{"formula": "ZrMoS3Te", "sg": "P3m1, no. 156", "case": "at 4 GPa", "xc": "DFT-LDA", "remark": "doubtful", "V/N [A^3/atom]": 19}
{"formula": "Ge5Si7", "sg": "P3m1, no. 156", "xc": "hybrid DFT (HSE06)", "theoretical smallest valence-to-conduction band gap at the same k-point [eV]": 1.575}